Computed values

## monoclinic ZrO2(001) surface bearing 7.5 bridging OH groups per nm², etch step HF(g) → F (on 1 Zr) + H (on 1 O) (HF splitting its H-F bond, starting over Zr and O), computational cell spanning 1.07 nm² in the surface plane
r²SCAN+rVV10 results
remark: charges from the smooth valence density
Bader charge summed over all atoms from the incoming gas in the adsorbed-product configuration: -0.10 e

## HfF4 surface with (100) orientation, reaction Hf(CF3COO)3* + F* + CF3COOH(g) → Hf(CF3COO)4* + HF(g) at a top Hf atom (originally bonded to 6 F), simulation cell with a 1.52 nm² cross-section parallel to the surface
r²SCAN+rVV10 results
remark: not checked against measurements; a state may be metastable
ΔE_uptake of the ligand: 0.85 eV